First-principles data

formula & symmetry & system & method & remark & result \\
\hline
Cd2PCl & P3m1 & (11-20) slab, 8.6 Å film & DFT-r2SCAN & - & mean nearest-neighbour (NN) spacing 2.505 angstrom; vertical distance between the film's topmost and bottommost nuclei 7.415 angstrom; shortest interatomic distance d_min 2.423 angstrom \\
ZnCd3Se4 & P-43m & - & DFT-PBE & - & theoretical band gap 0.6 eV \\
Cu3In2AlO6 & C2/m & (100) surface, 5.1 Å film & DFT-PBEsol & - & surface energy per unit area 1.3 J/m² \\
W2TaSi6 & Fmmm & (001) slab, 6.9 Å film & DFT (LDA) & - & work function φ 4.6 eV \\
GeSi5N8 & I-4 & substitutional carbon on the nitrogen site (next to 1 Ge and 2 Si), 1 in 16 & MACE-MPA-0 (machine-learned potential) & - & substitutional energy 2.3 eV \\
Bi4Sb2Te9 & C2/m & - & PET-OMAD-S+D3(BJ) (machine-learned potential) & - & lowest zone-centre optic mode frequency (negative when imaginary) 33.00 cm-1 \\
Y3CdGaS7 & P63 & - & DFT (LDA) & - & mean atomic volume 20 Å3/atom \\
PtPdSbI & P3m1 & (11-20) slab, 8.5 Å film & r2SCAN+SOC & - & DOS near EF (about ±0.2 eV) 0.396 states/eV per atom \\
Co & - & (0001) film, about 10 Å thick, with Cu for the outermost Co & DFT-PBE & - & work function φ 4.9 eV \\
MoWSTe3 & P-3m1 & neutral vacancy on the tungsten sublattice, 36-atom cell & r2SCAN+rVV10 & doubtful & net μ_spin per cell 0.500 Bohr magnetons; maximum local spin moment 0.046 Bohr magnetons \\
AuCoSi2 & Pmn21 & (010) slab, 11.0 Å film & PW91 & - & surface energy per unit area 1.2 J/m² \\
cadmium(II) chloride & R-3m & atomically thin sheet, 4 layers & revPBE+D3(BJ) & - & electron affinity (EA) 4.1 eV \\